Calculated properties

formula; symmetry; system; method; remark; migration energy Em within the (100) plane excluding ZPE [eV]; zero-point-corrected activation energy for migration in the (100) plane [eV]
molybdenum mononitride; Pnma, no. 62; P diffusing interstitially, at rest P takes a site of N and pushes that atom out; r2SCAN meta-GGA; "not checked against measurements; the small cell strains the interstitial, raising its energy; the small cell strains the saddle, raising its energy; a lower path may have been missed; reaching this path from the most stable site may cost more"; 3.30; 3.28